DFT results

DFT-HSE06 gives ordered Mg$_{0.2}$Cd$_{0.8}$Se (11$\bar{2}$0) (#160) (outermost layer MgCd$_4$Se$_5$, subsurface MgCd$_4$Se$_5$, from the bulk band edges) an IP of 6.30 eV.
DFT-HSE06 gives chalcopyrite silver gallium diselenide (101) (#122) (outermost layer Se, subsurface Ga, from the bulk band edges) an IP of 6.08 eV.
r2SCAN+rVV10 gives the (100) surface of MgCd3Te4 (P-43m) (ending in half a plane of Cd over 2 Te, from the bulk band edges) an IP of 5.54 eV.
r2SCAN+U predicts that a (110) slab of chromous chloride (CrCl$_2$) (#58) (outermost layer Cl, subsurface Cl and 2 Cr, from the bulk band edges) has an IP of 6.34 eV.
DFT-r2SCAN gives the (111) surface of Ca2GaNbO6 (C2/m) (ending in 2 O over O, from the bulk band edges) an IP of 6.90 eV.
r2SCAN+rVV10 gives vacancy-ordered double perovskite rubidium hexachloropalladate (111) (outermost layer RbCl$_3$, subsurface Pd, from the bulk band edges) an IP of 6.97 eV.
r2SCAN+U predicts that WMn$_3$O$_6$ (01$\bar{1}$2) (#148) (outermost layer MnO$_2$, subsurface Mn, from the bulk band edges) has an IP of 4.78 eV.
DFT-HSE06 gives SnCdCu$_2$Te$_4$ (110) (#121) (outermost layer Cu$_2$Te$_2$, subsurface CdSnTe$_2$, from the bulk band edges) an IP of 5.60 eV.